Simulation summary

Ga2Al4As5P [P3m1] by DFT (r2SCAN) → calculated direct band gap 1.503 eV